Simulation summary

Compound, Symmetry, Case, Functional, Remark, ΔH relative to R32 [meV per atom]
YAlO3, R-3c, at 4 GPa, LDA, doubtful: it includes the strain energy of another functional's geometry, -260.6
MgSnO3, R3c, at 5 GPa, rigid-ion Morse (force field), -, -64.91